DFT results

CaAgGe2O6 (space group C2/c)
functional: r2SCAN meta-GGA
bulk over shear modulus: 2.12
longitudinal sound speed: 4.84 km/s
transverse sound speed: 2.60 km/s
mean sound speed: 2.91 km/s
Debye temperature: 362 K
minimum lattice thermal conductivity: 0.98 W/(m K)

HfH2S (space group R3m)
functional: r2SCAN meta-GGA
calculated band gap: 0.7 eV

BaCuAsS3 (space group Pbam)
functional: r2SCAN meta-GGA
distance to the next valence band: 0.00 eV

Y3Co7Al2 (space group R-3m)
functional: r2SCAN meta-GGA
electrons per atom (filled shells, Y 4d): 2.3
band centre from the Fermi level (filled shells, Y 4d): -2.31 eV
electrons per atom (filled shells, Co 3d): 7.8
band centre from the Fermi level (filled shells, Co 3d): -2.23 eV
electrons per atom (filled shells, Al 3p): 2.4
band centre from the Fermi level (filled shells, Al 3p): -3.34 eV

ScCu3Zn2 (space group P63/mmc)
functional: r2SCAN meta-GGA
reflectance (450 nm): 42 %
reflectance (550 nm): 58 %
reflectance (633 nm): 67 %
reflectance (650 nm): 68 %

PdSnS4 (space group P2/m)
functional: r2SCAN meta-GGA
r2SCAN gap without the coupling: 0.49 eV

Ag6Zn5Sn (space group P2/m)
functional: r2SCAN meta-GGA
colour CIELAB (L*): 89
colour CIELAB (a*): 1
colour CIELAB (b*): 3
colour CIELAB (C*): 3

ordered Y3PtTe1.5S0.5 (space group C2/m)
functional: HSE06 hybrid DFT
calculated band gap with spin-orbit coupling: 0.00 eV